Calculated properties

Task: estimate the r2SCAN+rVV10 result for the reaction Si-F + H2O → Si-OH + HF of one molecule with one Si-F bond in FSG (SiOF) with 7 at.% F (modeled as Si$_{36}$F$_{8}$O$_{68}$) (cleavage of one 1.58 Å bond chosen for a low-lying transition state, between an attacked Si bonded to 1 F and 3 O and a leaving F bonded to 1 Si) (remark: this method missed its lab check on reaction energies; the glass is a bond-switching model).
Answer: E(reacted glass) + E(gas-phase by-product) − E(pristine glass) − E(gas-phase reactant) 0.30 eV

Task: estimate the r2SCAN+rVV10 result for the etch step *MoI3 + *I → MoI4(g) (the Mo is an adatom, and takes I from the terrace) on Mo(110) with 3.6 I per nm² on its terrace (1.12 nm² cell) (remark: not checked against measurements).
Answer: ΔE$_{r}$ for forming the adsorbed products, before they desorb -0.05 eV

Q: What does r2SCAN with HSE06 band edges give for Zr on W's site in WO3 (P21/c)?
A: The ZPL energy for electron capture by the -1 charge state is 2.12 eV, the Franck–Condon relaxation energy on electron trapping by the -1 charge state is 1.19 eV, the average phonon energy for electron capture in charge state -1 is 56 meV, the lower limit on the Huang–Rhys factor for electron capture by a center of charge -1 is 21.4, the classical electron capture barrier for charge state -1 is 0.18 eV and the FWHM at 300 K of the luminescence from electron capture by a centre of charge -1 is 0.68 eV.

Q: What does r2SCAN ΔSCF on r2SCAN+rVV10 geometries give for a C atom (bonded to H, C and 2 Co) of intact adsorbed dicobalt hexacarbonyl tert-butylacetylene on pristine am-InGaZnO$_{4}$ surface (adsorbate coverage of 0.86 per nm²) (remark: its lab check passed, but had no case like this; one small patch, and a learned potential made the glass)?
A: The BE(C 1s) relative to E$_{vac}$ of the surface prior to adsorption (single-line experimental calibration) is 290.00 eV.